| crystal | symmetry | case | method | remark | E_form [eV/atom] |
|---|---|---|---|---|---|
| ZrPtPb | F-43m | - | r2SCAN meta-GGA | - | -0.90 |
| LaH2I | R-3m | - | PBEsol+D3(BJ) | - | -1.24 |
| Al₃BN₃Sb | Amm2 | - | MACE-MPA-0 (machine-learned potential) | - | -0.57 |
| CrGaAl2 | I4/mmm | - | vdW-DF-cx | doubtful: it includes the strain energy of another functional's geometry | -0.12 |
| La2Ni4RhB4 | Fmmm | - | MACE-MPA-0 (machine-learned potential) | doubtful: it relaxed to a cell whose proportions differ from the given one's by over 8% | -0.47 |
| Ru₂Rh₂Co | R3m | - | r2SCAN meta-GGA | doubtful: it includes the strain energy of another functional's geometry | 0.09 |
| BaPdSb | P6₃/mmc | - | MS1 | doubtful: it includes the strain energy of another functional's geometry | -0.98 |
| Ta3Co4Ag | P3m1 | - | DFT (PBEsol) | - | 0.30 |
| Ba₂BO₃Br | P321 | - | LAK | - | -2.91 |
| V6MnCo | Pm-3 | - | SevenNet-l3i5 (machine-learned potential) | - | -0.21 |
| Y₄AsP₂Sb | Imma | ordered, space group Imma, 46% unlike pairs | MACE-MPA-0 (machine-learned potential) | - | -1.47 |
| BaP₂O₆ | C2/c | - | DFT (PBEsol) | - | -2.55 |
| Hg₂SiTe₄ | I4̄2m | - | vdW-DF2 | - | -0.09 |
| FePt2B | Pnma | - | DFT (PBEsol) | - | -0.16 |
| Pt2ZnGe2 | P-3m1 | - | r2SCAN meta-GGA | - | -0.33 |
| Au₅Ni₄ | C2/m | spin-polarized, FM | DFT-LDA | doubtful: it includes the strain energy of another functional's geometry | 0.19 |